First-principles data

crystal & space group & system & lab value & method & result \\
\hline
AuPSeS & P1 & - & - & rVV10 & ω_max(Γ) of the simulation cell 517.9 cm-1; ΔH_mix relative to AuPS2 (Pm) and AuPSe2 (Pm) 1.396 meV atom⁻¹ \\
AgBr & P4_2/mnm & - & - & r2SCAN & ω_max(Γ) of the simulation cell 155.5 cm-1 \\
Sc3Cu2In & P4/mmm & - & - & PET-OMAD-S (machine-learned potential) & ω_max(Γ) of the simulation cell 235.4 cm-1 \\
TlInPBi & Cc & - & - & PBEsol & ω_max(Γ) of the simulation cell 298.0 cm-1; ΔH_mix relative to In2PBi (I-42d) and Tl2PBi (I-42d) 3.052 meV atom⁻¹ \\
K3RbBeP2 & R3m & - & - & r2SCAN+D3(BJ)-ATM & ω_max(Γ) of the simulation cell 877.5 cm-1; ΔH_mix relative to Rb4BeP2 (R-3m) and K4BeP2 (R-3m) 6.219 meV atom⁻¹ \\
ZnCo3N & Pm-3m & - & - & MACE-MPA-0 (machine-learned potential) & ω_max(Γ) of the simulation cell 500.5 cm-1 \\
KGaTe2 & I4/mcm & - & - & HSE06 & ω_max(Γ) of the simulation cell 229.9 cm-1 \\
ordered Ba2Si0.75Ge0.25O4 & Pm & - & - & r2SCAN & ω_max(Γ) of the simulation cell 924.5 cm-1; ΔH_mix relative to Ba2SiO4 (Pnma) and Ba2GeO4 (Pnma) 1.942 meV atom⁻¹ \\
RbAsSe3 & Immm & - & - & PBEsol & ω_max(Γ) of the simulation cell 318.6 cm-1 \\
AgPbCl3 & Pm & - & - & r2SCAN & ω_max(Γ) of the simulation cell 225.5 cm-1 \\
WO3 & P4/nmm & -2.4% biaxial strain in the (100) plane & - & PET-OMAD-S (machine-learned potential) & ω_max(Γ) of the simulation cell 1041 cm-1; strain energy E_s 13.11 meV atom⁻¹; average in-plane normal stress (+ tensile, − compressive) -6.613 GPa \\
ordered Ba2Sb0.75P0.25 & Amm2 & - & - & r2SCAN & ω_max(Γ) of the simulation cell 158.9 cm-1 \\
α-Cr & - & - & Poisson's ratio 0.21 (293 K), longitudinal speed of sound 6.65 km/s (isotropic), transverse speed of sound 4.03 km/s (polycrystal, 293 K), Debye temperature 630 K (low-temperature value) & PBEsol & ω_max(Γ) of the simulation cell 303.6 cm-1; Voigt-Reuss-Hill Poisson ratio ν_VRH 0.295; polycrystalline P-wave velocity 7.746 km s⁻¹; v_t (polycrystal) 4.180 km s⁻¹; θ_D from the mean sound velocity 622.5 K \\
double perovskite Cs2NaInBr6 & - & - & - & r2SCAN & ω_max(Γ) of the simulation cell 179.0 cm-1 \\
MoP2 & P-6m2 & - & - & PBEsol & ω_max(Γ) of the simulation cell 552.6 cm-1 \\
BaPtSi3 & I4mm & - & - & SevenNet-0 (machine-learned potential) & ω_max(Γ) of the simulation cell 306.5 cm-1 \\
InPO4 & Cmmm & - & - & MACE-MPA-0+D3(BJ) (machine-learned potential) & ω_max(Γ) of the simulation cell 815.3 cm-1 \\
BaCaSn & P-1 & - & - & PET-OMAD-S (machine-learned potential) & ω_max(Γ) of the simulation cell 162.8 cm-1 \\
Cu5Ag & P2/m & - & - & MACE-MPA-0 (machine-learned potential) & ω_max(Γ) of the simulation cell 225.1 cm-1 \\
ordered Ba0.5Sr0.5Sc2S2Se2 & C222 & - & - & PET-OMAD-S (machine-learned potential) & ω_max(Γ) of the simulation cell 372.5 cm-1 \\
ordered ZnSn0.5Si0.5P2 & I-4 & - & - & PBEsol & ω_max(Γ) of the simulation cell 455.5 cm-1 \\
VCrRu2 & P4/mmm & - & - & PET-OMat-S (machine-learned potential) & ω_max(Γ) of the simulation cell 256.0 cm-1 \\
RbK3SeSO6 & P3m1 & - & - & PBEsol & ω_max(Γ) of the simulation cell 939.0 cm-1 \\
CrNb2CN2 & Immm & +3% biaxial strain in the (010) plane, other dimensions held & - & PET-OMat-S (machine-learned potential) & ω_max(Γ) of the simulation cell 652.7 cm-1; strain energy E_s 28.58 meV atom⁻¹; average in-plane normal stress (+ tensile, − compressive) 12.63 GPa \\